At the r²SCAN level, NiPdCuZn (F$\bar{4}$3m, cubic) shows an E$_f$ of -0.2 eV/atom.
According to r²SCAN, MgCrSn$_4$ (I4/mcm, tetragonal) has an average volume per atom of 23 Å3/atom.